With PBEsol ΔSCF on r2SCAN geometries, we obtain for a complex of calcium substituting for aluminum and a vacancy on the oxygen sublattice (Ca(Al)–V(O)) in sapphire (Al2O3) (charge +1, atom: Ca with 7 O at 2.10 to 2.87 Å, part of the defect) (remark: such values missed their lab check, which had only other elements) a Ca 2p BE shift referenced to the calcium-on-aluminum defect with charge -1 of 2.18 eV.